When the O–Si complex (O_{i}–Si_{Hf}) in ferroelectric orthorhombic hafnium dioxide (charge +1, spin 1/2, about C1 symmetry, nucleus: O with 1 O at 1.31 Å and 2 Hf at 2.25 to 2.26 Å, 1.31 Å from the atom with the most spin) is calculated with r²SCAN on HSE06 geometries (remark: the electron may be partly the host's own), the quadrupole coupling eQVzz/h of ¹⁷O is -15.4 MHz and the net spin on the atom (in its Voronoi cell) is 0.276 electrons.
We ran rev-vdW-DF2 on NiCp adsorbed on Si-terminated NiSi2(111) precovered with 15.6 Si per nm² (cell cross-section 1.15 nm^2) (remark: this method missed its lab check on clean surfaces) and found that its formation energy (against Ni(s), CH4(g) and H2(g)) is 5.08 eV and its change in adsorption energy from the clean surface (positive if weaker) is 0.45 eV.